α-TeVO$_{4}$(001) slab, film thickness 18.1 Å by DFT-PBEsol => total magnetic moment per atom 0.17 Bohr magnetons per atom
Ni8Te (space group I4/mmm) by DFT-PBEsol => total magnetic moment per atom 0.17 Bohr magnetons per atom
neptunyl fluoride (space group No. 166), 2D sheet, N = 3 layers by LDA+U => total magnetic moment per atom 0.20 Bohr magnetons per atom
CoNi3 (space group R-3m) by DFT-HSE06 => total magnetic moment per atom 1.10 Bohr magnetons per atom [experimental value: Co0.25Ni0.75 (alloy, Fm-3m): saturation moment per atom 0.89 μB]
MnMg$_{13}$(110) slab (space group No. 12), film thickness 14.2 Å by DFT-r2SCAN (remark: not the ground state) => total magnetic moment per atom 0.25 Bohr magnetons per atom
NiIrO$_{4}$, (001)-oriented slab, thickness ≈ 10 Å, indices referred to the ordered cell by DFT (LDA) => total magnetic moment per atom 0.00 Bohr magnetons per atom
GaFeMnMo(110) slab (space group No. 216), film thickness 4.1 Å by DFT-PBEsol => total magnetic moment per atom 0.83 Bohr magnetons per atom
Pd$_{2}$RuO$_{6}$ (space group No. 162) by DFT (LDA) => total magnetic moment per atom 0.20 Bohr magnetons per atom
strontium nickelate(001) slab (space group No. 62), film thickness 8.0 Å by DFT-PBEsol => total magnetic moment per atom 0.17 Bohr magnetons per atom
AuCuO$_{2}$(10$\bar{1}$0) slab (space group No. 194), film thickness 5.2 Å by r2SCAN+D4 => total magnetic moment per atom 0.00 Bohr magnetons per atom
PtNi2Ag3O6 (space group C2/m), (010) surface, 9.0 Å film by DFT-r2SCAN => total magnetic moment per atom 0.25 Bohr magnetons per atom
CsRbMnI6 (space group F-43m) by AM05+U => total magnetic moment per atom 0.40 Bohr magnetons per atom
FeCrSb$_{4}$ (space group No. 10) by DFT-PBEsol => total magnetic moment per atom 0.33 Bohr magnetons per atom
Cr$_{3}$KCs$_{2}$Te$_{6}$ (space group No. 12) by DFT (LDA) => total magnetic moment per atom 0.75 Bohr magnetons per atom
Co2HoSi2 (space group No. 139) by PBEsol+U+SOC => total magnetic moment per atom 0.79 Bohr magnetons per atom
GaMnNi$_{2}$ (space group No. 139) by r2SCAN-L => total magnetic moment per atom 1.04 Bohr magnetons per atom [experimental value: GaMnNi2 (Fm-3m): saturation moment per atom 1.04 μB]